Computed values

We ran DFT (PBE) on Ru9Pt in P-6m2 (at 3 GPa) and found that its electronic density of states near the Fermi level (within about 0.2 eV) is 0.863 states/eV per atom.
We ran DFT (PBEsol) on layered perovskite SRO214 (-2.25% biaxial strain in the (001) plane) and found that its electronic density of states near the Fermi level (within about 0.2 eV) is 0.404 states/eV per atom, its strain-induced change in total energy is 17.36 meV/atom and its average in-plane stress (σxx + σyy)/2 (tensile > 0) is -9.670 GPa.
We ran r2SCAN meta-GGA on the vanadium niobium nitride VNbN in #156 and found that its electronic density of states near the Fermi level (within about 0.2 eV) is 0.473 states/eV per atom and its mean Fermi velocity ⟨vF⟩ is 4.727 10⁵ m/s.
We ran r2SCAN meta-GGA on CSi2 in #156 and found that its electronic density of states near the Fermi level (within about 0.2 eV) is 0.167 states/eV per atom.
When the Al-Co compound Al3Co4 in #166 (on the lattice of Fe3Co4) is calculated with DFT (PBE), the electronic density of states near the Fermi level (within about 0.2 eV) is 0.873 states/eV per atom, the spin polarisation of the electronic states near the Fermi level is -2.54 % and the maximum spin magnetic moment on a single atom is 0.824 μB.
We ran r2SCAN meta-GGA on MgZn in Pm-3m (at 2.5 GPa) and found that its electronic density of states near the Fermi level (within about 0.2 eV) is 0.287 states/eV per atom and its mean Fermi velocity ⟨vF⟩ is 13.14 10⁵ m/s.
We ran DFT-LDA on hafnium(IV) telluride (HfTe2) in #164 (+1.2% biaxial strain in the (0001) plane) and found that its electronic density of states near the Fermi level (within about 0.2 eV) is 0.291 states/eV per atom and its mean Fermi velocity ⟨vF⟩ is 4.821 10⁵ m/s.
We ran DFT-LDA on the lanthanum iridium phosphide LaIrP in #109 (-2.25% biaxial strain in the (110) plane) and found that its electronic density of states near the Fermi level (within about 0.2 eV) is 0.681 states/eV per atom.
When the lithium gallium germanide LiGaGe in #186 (-2% biaxial strain in the (0001) plane) is calculated with AM05 (remark: doubtful), the electronic density of states near the Fermi level (within about 0.2 eV) is 0.051 states/eV per atom.
We ran r2SCAN meta-GGA on the tantalum molybdenum nitride TaMoN2 in #156 (+1% uniaxial strain along [0001], other dimensions held) and found that its electronic density of states near the Fermi level (within about 0.2 eV) is 0.313 states/eV per atom.
We ran DFT (PBEsol) on the vanadium cadmium germanide VCd2Ge in #123 and found that its electronic density of states near the Fermi level (within about 0.2 eV) is 0.945 states/eV per atom, its mean Fermi velocity ⟨vF⟩ is 3.170 10⁵ m/s, its spin polarisation of the electronic states near the Fermi level is 57.02 % and its maximum spin magnetic moment on a single atom is 1.706 μB.
When the V-Pd-Cu-Mg compound V3PdCu3Mg in #99 (+2.4% biaxial strain in the (001) plane, other dimensions held) is calculated with DFT (PBE) (remark: doubtful: the average over energy may be far from the value at the Fermi level itself, and can even change the other way), the electronic density of states near the Fermi level (within about 0.2 eV) is 0.604 states/eV per atom.
When NbMo3C2N2 in Pmm2 is calculated with DFT-LDA, the electronic density of states near the Fermi level (within about 0.2 eV) is 0.218 states/eV per atom.
When W4NS in I-4m2 (on the lattice of W4CS) is calculated with AM05, the electronic density of states near the Fermi level (within about 0.2 eV) is 0.851 states/eV per atom.
When the Ni-Cu compound Ni2Cu3 in #12 is calculated with DFT (PBE) (remark: doubtful), the electronic density of states near the Fermi level (within about 0.2 eV) is 0.716 states/eV per atom.
We ran DFT-LDA on the molybdenum cobalt germanide MoCoGe in #189 (on the lattice of TiCoGe) and found that its electronic density of states near the Fermi level (within about 0.2 eV) is 1.434 states/eV per atom, its spin polarisation of the electronic states near the Fermi level is -6.78 % and its maximum spin magnetic moment on a single atom is 0.200 μB.